Calculated properties

We ran LDA (VWN) on ReB2 (P63/mmc) and found that its electronic DOS in a window of about ±0.4 eV centered on the Fermi energy is 0.369 states/eV per atom.
We ran rev-vdW-DF2 on ordered SrRu2SiAs0.5P0.5 (Amm2) and found that its electronic DOS in a window of about ±0.4 eV centered on the Fermi energy is 0.464 states/eV per atom and its alloy formation enthalpy from the I4mm parent compounds SrRu2SiP and SrRu2SiAs is -0.033 meV/atom.
We ran r2SCAN on Rh3RuSr8 (Pm-3m) and found that its electronic DOS in a window of about ±0.4 eV centered on the Fermi energy is 0.725 states/eV per atom, its modulus of rigidity (Hill average) is 12.50 GPa, its Hill Young's modulus E_H is 33.38 GPa, its c11 is 79.17 GPa, its c12 is 11.03 GPa and its c44 is 5.40 GPa.
When Ge4As7N (R3) is calculated with r2SCAN+rVV10, the electronic DOS in a window of about ±0.4 eV centered on the Fermi energy is 0.331 states/eV per atom.